Computed values

Task: estimate the hybrid DFT (HSE06) result for the Cu_i–Si_Hf complex in monoclinic HfO2 (P21/c, No. 14) (charge +2, spin 1/2, about C1 symmetry, nucleus: O with 1 Cu at 1.95 Å and 3 Hf at 2.13 to 2.27 Å, 1.95 Å from the atom with the most spin).
Answer: principal ¹⁷O hyperfine value (smallest in size) -21.0 MHz, principal ¹⁷O hyperfine value (middle in size) -21.1 MHz, principal ¹⁷O hyperfine value (largest in size) -64.2 MHz and core-polarization part of the isotropic ¹⁷O hyperfine coupling 11.2 MHz

Q: What does hybrid DFT (HSE06) give for the F_O–Cl_O complex in m-O2Zr (charge +1, spin 1/2, on the O site with 3 Zr at a mean 2.09 Å and the O site with 3 Zr at a mean 2.09 Å, about C1 symmetry, nucleus: O with 4 Zr at 2.17 to 2.26 Å, 2.17 Å from the atom with the most spin)?
A: The principal ¹⁷O hyperfine value (smallest in size) is 2.00 MHz, the principal ¹⁷O hyperfine value (middle in size) is 3.18 MHz, the principal ¹⁷O hyperfine value (largest in size) is -6.35 MHz and the core-polarization part of the isotropic ¹⁷O hyperfine coupling is 0.94 MHz.

Q: What does hybrid DFT (HSE06) give for the Zn_Al–Ge_Al complex in α-Al2O3 (charge -1, spin 1/2, about C3 symmetry, nucleus: O with 2 Al at 1.83 Å, 1 Ge at 1.99 Å and 1 Zn at 2.22 Å, 1.99 Å from the atom with the most spin, mean of 3 alike) (remark: this charge is never the stable one)?
A: The principal ¹⁷O hyperfine value (smallest in size) is -47.6 MHz, the principal ¹⁷O hyperfine value (middle in size) is -47.8 MHz, the principal ¹⁷O hyperfine value (largest in size) is -77.4 MHz and the core-polarization part of the isotropic ¹⁷O hyperfine coupling is 7.10 MHz.

Q: What does hybrid DFT (HSE06) give for the Li_Ga–Al_Ga complex in monoclinic Ga2O3 (charge +1, spin 3/2, on the Ga site with 4 O at a mean 1.84 Å and the Ga site with 6 O at a mean 2.00 Å, about C1 symmetry, nucleus: O with 2 Ga at 1.89 to 2.01 Å and 1 Li at 1.93 Å, 3.05 Å from the atom with the most spin) (remark: the ground state is unsure)?
A: The principal ¹⁷O hyperfine value (smallest in size) is 21.3 MHz, the principal ¹⁷O hyperfine value (middle in size) is 21.6 MHz, the principal ¹⁷O hyperfine value (largest in size) is -104 MHz and the core-polarization part of the isotropic ¹⁷O hyperfine coupling is 35.7 MHz.